DFT results

BeLiSb [P63mc, no. 186] by DFT-r2SCAN (remark: signs depend on the cell's orientation) => second-order NLO tensor element d33 -136 pm/V, second-order NLO tensor element d31 -23.8 pm/V